Formula & Symmetry & Theory & Result \\
\hline
Na3MnSiO4(CO3) & P21/m & r²SCAN+U & Mn-site V$_{zz}$ 2.97 ×10²¹ V/m²; Mn-site field-gradient asymmetry parameter 0.97; Mn quadrupolar coupling magnitude 23.7 MHz; highest NQR transition frequency for Mn 6.30 MHz; Si-site V$_{zz}$ -1.83 ×10²¹ V/m²; Si-site field-gradient asymmetry parameter 0.34 \\
GeNa$_{4}$P$_{4}$Yb$_{2}$ & Cc, no. 9 & r²SCAN & Ge-site V$_{zz}$ -3.40 ×10²¹ V/m²; Ge-site field-gradient asymmetry parameter 0.83; Ge quadrupolar coupling magnitude 16.1 MHz; highest NQR transition frequency for Ge 2.52 MHz \\
NaPPdS$_{4}$ & I4/mcm, no. 140 & r²SCAN & Na-site V$_{zz}$ 0.32 ×10²¹ V/m²; Na-site field-gradient asymmetry parameter 0.00; Na quadrupolar coupling magnitude 0.797 MHz; highest NQR transition frequency for Na 0.398 MHz; P-site V$_{zz}$ -1.48 ×10²¹ V/m²; P-site field-gradient asymmetry parameter 0.00 \\
Cl$_{4}$Cs$_{2}$I$_{2}$V & Immm, no. 71 & r²SCAN+U+rVV10 & Cs-site V$_{zz}$ 3.61 ×10²¹ V/m²; Cs-site field-gradient asymmetry parameter 0.27; Cs quadrupolar coupling magnitude 0.299 MHz; highest NQR transition frequency for Cs 0.064 MHz; V-site V$_{zz}$ 7.39 ×10²¹ V/m²; V-site field-gradient asymmetry parameter 0.48 \\
BiF$_{8}$Sb & P2$_{1}$/m, no. 11 & r²SCAN+rVV10 & Bi-site V$_{zz}$ 31.7 ×10²¹ V/m²; Bi-site field-gradient asymmetry parameter 0.27; Bi quadrupolar coupling magnitude 323 MHz; highest NQR transition frequency for Bi 53.5 MHz; Sb-site V$_{zz}$ 3.88 ×10²¹ V/m²; Sb-site field-gradient asymmetry parameter 0.32 \\
RbAgMn2Br6 & C2/c & r²SCAN+U+rVV10 & Mn-site V$_{zz}$ 1.58 ×10²¹ V/m²; Mn-site field-gradient asymmetry parameter 0.74; Mn quadrupolar coupling magnitude 12.6 MHz; highest NQR transition frequency for Mn 3.48 MHz \\
BiCa$_{5}$Ga$_{2}$ & I4/mcm, no. 140 & r²SCAN & Ga-site V$_{zz}$ 4.90 ×10²¹ V/m²; Ga-site field-gradient asymmetry parameter 0.02; Ga quadrupolar coupling magnitude 20.2 MHz; highest NQR transition frequency for Ga 10.1 MHz; Bi-site V$_{zz}$ -2.50 ×10²¹ V/m²; Bi-site field-gradient asymmetry parameter 0.00 \\
Ca2Pt3CuAl4 & P-4m2 & r²SCAN & Ca-site V$_{zz}$ 1.37 ×10²¹ V/m²; Ca-site field-gradient asymmetry parameter 0.25; Ca quadrupolar coupling magnitude 1.35 MHz; highest NQR transition frequency for Ca 0.287 MHz; Cu-site V$_{zz}$ 3.69 ×10²¹ V/m²; Cu-site field-gradient asymmetry parameter 0.00 \\
AlMoO$_{8}$W$_{2}$ & P2/c, no. 13 & r²SCAN+U & Mo-site V$_{zz}$ 6.85 ×10²¹ V/m²; Mo-site field-gradient asymmetry parameter 0.19; Mo quadrupolar coupling magnitude 3.64 MHz; highest NQR transition frequency for Mo 1.09 MHz \\
C14H6Ag2N2NiO10 & P-1 & r²SCAN+rVV10 & Ag-site V$_{zz}$ -10.2 ×10²¹ V/m²; Ag-site field-gradient asymmetry parameter 0.59; Ni-site V$_{zz}$ -6.09 ×10²¹ V/m²; Ni-site field-gradient asymmetry parameter 0.88; Ni quadrupolar coupling magnitude 23.8 MHz; highest NQR transition frequency for Ni 13.4 MHz \\
P$_{4}$SiSnZn$_{2}$ & I$\bar{4}$, no. 82 & r²SCAN & Sn-site V$_{zz}$ -1.27 ×10²¹ V/m²; Sn-site field-gradient asymmetry parameter 0.00; Si-site V$_{zz}$ 0.22 ×10²¹ V/m²; Si-site field-gradient asymmetry parameter 0.00; P-site V$_{zz}$ -5.91 ×10²¹ V/m²; P-site field-gradient asymmetry parameter 0.85 \\
B$_{2}$C$_{3}$Tb$_{2}$ & Cmmm, no. 65 & r²SCAN & B-site V$_{zz}$ -0.11 ×10²¹ V/m²; B-site field-gradient asymmetry parameter 0.56; B quadrupolar coupling magnitude 0.105 MHz; highest NQR transition frequency for B 0.055 MHz \\
AlSbTe$_{3}$ & P2$_{1}$/m, no. 11 & r²SCAN+rVV10 & Al-site V$_{zz}$ -1.65 ×10²¹ V/m²; Al-site field-gradient asymmetry parameter 0.07; Al quadrupolar coupling magnitude 5.83 MHz; highest NQR transition frequency for Al 1.75 MHz; Sb-site V$_{zz}$ 4.95 ×10²¹ V/m²; Sb-site field-gradient asymmetry parameter 0.23 \\
SrPdAl4 & Cmcm & r²SCAN & Sr-site V$_{zz}$ 4.66 ×10²¹ V/m²; Sr-site field-gradient asymmetry parameter 0.32; Sr quadrupolar coupling magnitude 34.4 MHz; highest NQR transition frequency for Sr 5.68 MHz; Pd-site V$_{zz}$ 1.97 ×10²¹ V/m²; Pd-site field-gradient asymmetry parameter 0.94 \\
AcRbTe$_{3}$Zn & P2$_{1}$/m, no. 11 & r²SCAN+rVV10 & Rb-site V$_{zz}$ 2.02 ×10²¹ V/m²; Rb-site field-gradient asymmetry parameter 0.42; Rb quadrupolar coupling magnitude 6.54 MHz; highest NQR transition frequency for Rb 3.36 MHz; Zn-site V$_{zz}$ -2.52 ×10²¹ V/m²; Zn-site field-gradient asymmetry parameter 0.05 \\
MnP$_{2}$SrTc & I$\bar{4}$m2, no. 119 & r²SCAN & Sr-site V$_{zz}$ -3.63 ×10²¹ V/m²; Sr-site field-gradient asymmetry parameter 0.00; Sr quadrupolar coupling magnitude 26.8 MHz; highest NQR transition frequency for Sr 4.46 MHz; Tc-site V$_{zz}$ 2.53 ×10²¹ V/m²; Tc-site field-gradient asymmetry parameter 0.00 \\